First-principles data

Calculations on a (100)-oriented Ni2AlBi surface (space group No. 31) (thickness t = 7.9 Å) with PBE yield a density of states within about 0.2 eV of the Fermi level of 0.546 states/eV per atom.
With PBEsol, we obtain for the (010) surface of Ta2AsP (space group Imm2) (6.8 Å film) a density of states within about 0.2 eV of the Fermi level of 0.506 states/eV per atom.
Calculations on a (110)-oriented L10 NiCu surface (space group No. 123) (thickness t = 14.2 Å) with BLYP (remark: doubtful) yield a density of states within about 0.2 eV of the Fermi level of 1.364 states/eV per atom.
Calculations on a (010) film of CoNiSi2 (about 12 Å thick (on the ordered crystal's own axes)) with r2SCAN yield a density of states within about 0.2 eV of the Fermi level of 0.431 states/eV per atom.